[HSE] LuLaGeI2, two-dimensional (2D) nanosheet (remark: doubtful): electron affinity = 4.1 eV
[GGA-PBE] rhombohedral W3Ta in R-3m: formation energy = -0.1 eV per atom